crystal, system, functional, remark, ΔH of reaction at 298 K [kJ mol⁻¹]
the gas-phase protolysis RhClF5 + HCl → RhCl2F4 + HF, -, r2SCAN-D4//ωB97X-D3(BJ), "the same calculation in ωB97M-V missed its lab check on transition metals' reaction enthalpies; a species has a lower, rearranged form", -30.3
protolytic ligand substitution of NbBr5(g) with (CH3)3CNH2(g) that produces Nb((CH3)3CNH)Br4(g) and releases HBr(g), -, PW6B95-D3(BJ)//ωB97X-D3(BJ), the same calculation in ωB97M-V missed its lab check on transition metals' reaction enthalpies, 12.3
gas-phase proton-transfer reaction Ta(CH3)3Cl2 + PH3 → Ta(CH3)2(PH2)Cl2 + CH4, -, CCSD(T)//ωB97X-D3(BJ), the same calculation in ωB97M-V missed its lab check on transition metals' reaction enthalpies, -44.4
the gas-phase abstraction Ru(MeCp)2 + H → Ru(cyclo[C(CH2)CHCHCHCH])(MeCp) + H2, -, PW6B95-D3(BJ)//ωB97X-D3(BJ), the same calculation in ωB97M-V missed its lab check on transition metals' reaction enthalpies, -49.2
the gas-phase ligand exchange Al(CH3CH(CH3)O)(CH3)2 + GeH4 → AlH(CH3CH(CH3)O)(CH3) + GeH3CH3, -, r2SCAN-D4//ωB97X-D3(BJ), not checked against measurements, 19.8
the gas-phase oxidative addition Pt(CH2CHCH2)2 + HCl → PtH(CH2CHCH2)2Cl, -, CCSD(T)//ωB97X-D3(BJ), "the same calculation in ωB97M-V missed its lab check on transition metals' reaction enthalpies; a species has a lower, rearranged form", 12.6
gas-phase proton-transfer reaction Ta(OH)2Cl3 + H2O → Ta(OH)3Cl2 + HCl, -, r2SCAN-D4//ωB97X-D3(BJ), the same calculation in ωB97M-V missed its lab check on transition metals' reaction enthalpies, -0.1
the gas-phase protolysis Al(CH3)(NH2)Cl + NH3 → Al(NH2)2Cl + CH4, -, PW6B95-D3(BJ)//ωB97X-D3(BJ), -, -84.5
"homogeneous gas-phase reaction of the Ti(CH3CH(CH3)O)4 precursor with SiH4 (silylated product Ti(CH3CH(CH3)O)3(SiH3), byproduct CH3CH(CH3)OH)", -, PW6B95-D3(BJ)//ωB97X-D3(BJ), not checked against measurements, 136.0
gas-phase protolysis Ir(acac)3 + HI → Ir(acac)2I + Hacac, "Hacac: acetylacetone (enol), acac: acetylacetonate", PW6B95-D3(BJ)//ωB97X-D3(BJ), the same calculation in ωB97M-V missed its lab check on transition metals' reaction enthalpies, 42.2
exchange reaction NiHCl(g) + AlH3(g) → NiH2(g) + AlH2Cl(g), -, PW6B95-D3(BJ)//ωB97X-D3(BJ), not checked against measurements; a ground state's spin is unsure, -12.6
the gas-phase ligand exchange AlHF2 + BH3 → AlH2F + BH2F, -, PBE0-D3(BJ)//ωB97X-D3(BJ), not checked against measurements, 30.9
exchange reaction TaI5(g) + SiH(CH3)3(g) → TaHI4(g) + SiI(CH3)3(g), -, PBE0-D3(BJ)//ωB97X-D3(BJ), not checked against measurements, -3.5
the gas-phase ligand exchange MgCp2 + AlCl3 → MgCpCl + AlCpCl2, -, PBE0-D3(BJ)//ωB97X-D3(BJ), not checked against measurements, 2.1
gas-phase proton-transfer reaction ZrH3Cl + H2 → ZrH4 + HCl, -, r2SCAN-D4//ωB97X-D3(BJ), the same calculation in ωB97M-V missed its lab check on transition metals' reaction enthalpies, 222.5
gas-phase proton-transfer reaction NbF5 + CH3CH2OH → Nb(CH3CH2O)F4 + HF, -, CCSD(T)//ωB97X-D3(BJ), the same calculation in ωB97M-V missed its lab check on transition metals' reaction enthalpies, -9.4